Calculated properties

Compound & Space group & System & Functional & Remark & Result & experimental value \\
\hline
Nb₄Mo₄O₁₉N & I4mm, tetragonal & - & HSE06 & - & average DOS within approximately ±0.4 eV of the Fermi level 0.181 states/eV per atom & - \\
IrPtNi₃Al₅ & P4mm, tetragonal & (110)-oriented surface, 6.2 Å thick film & HSE06 & doubtful & average DOS within approximately ±0.2 eV of the Fermi level 0.295 states/eV per atom & - \\
CoNiCuAl2 & P3m1 & (11-20) surface, 3.9 Å film & vdW-DF2 & - & specific surface energy 1.30 J/m^2 & - \\
Sc4Rh3Cu & P4/mmm & (110) surface, 11.2 Å film & r²SCAN & - & mean nearest-neighbor separation 2.707 Å; separation of the film's two opposite outermost atomic planes 9.168 Å; separation of the closest pair of atoms 2.607 Å & - \\
Hf₂Ru & P4/mmm, tetragonal & (110)-oriented surface, 9.1 Å thick film & HSE06 & - & average DOS within approximately ±0.2 eV of the Fermi level 0.492 states/eV per atom & - \\
In2S3 & R-3c & - & SCAN & - & calculated largest gap near EF 0.905 eV; calculated energy of the lowest unoccupied state relative to the highest occupied state 0.905 eV & In2S3 (β, I41/amd): band gap = 2.0 eV (direct) \\
Ti₂Mo₂S₅Se₃ & P3m1, trigonal & neutral S monovacancy (VS) (site 4 of 5), supercell size: 36 atoms, reference: pure elements & rev-vdW-DF2 & - & defect formation enthalpy ΔHf 3.49 eV & - \\
CaAu₂In₂ & I4/mmm, tetragonal & (100)-oriented surface, 8.6 Å thick film & PBEsol & - & average DOS within approximately ±0.2 eV of the Fermi level 0.611 states/eV per atom & - \\
V5Al3 & I4/mmm & (100) surface, 5.5 Å film & HSE06 & - & work function Φ 4.47 eV & - \\
Mg₅MnS₆ & C2/m, monoclinic & - & r²SCAN & - & calculated largest gap near EF 2.227 eV; calculated energy of the lowest unoccupied state relative to the highest occupied state 2.227 eV & - \\
CuAlSe2 & R3m & Pb substituting for Al, 1 in 7 & r²SCAN & - & average DOS within approximately ±0.4 eV of the Fermi level 0.168 states/eV per atom & - \\
PtPdNi₂SiGe₃ & Pm, monoclinic & - & MACE-MPA-0 (machine-learned potential) & - & GH 52.78 GPa; aggregate Young's modulus Y (VRH) 140.2 GPa; frequency of the highest optical mode at Γ in the computed cell 345.1 1/cm; E_mix (ref. PtPdNi₂Ge₄ and PtPdNi₂Si₄, both Pm) 5.162 meV atom⁻¹; Poisson's ratio (Voigt–Reuss–Hill average) 0.328; longitudinal sound velocity vl (polycrystalline) 4.691 km s⁻¹ & - \\